Calculated properties

r2SCAN meta-GGA run on ScMoGe [P4/nmm] finished: absolute value of the nuclear quadrupole coupling constant of germanium = 11.8 MHz, highest nuclear quadrupole resonance frequency of germanium = 1.96 MHz
r2SCAN meta-GGA run on BaF3 [Pmmn] finished: average electron effective mass = 12.00 m_e
GW (G₀W₀@r2SCAN) run on La2MgTiO6 [P21/c] finished: quasi-particle pole strength at the valence band top = 0.76, quasiparticle renormalization factor Z at the CBM = 0.76
r2SCAN+rVV10 run on K2Cu2Br5 [Ima2] finished: cell volume per atom = 28.7 Å3/atom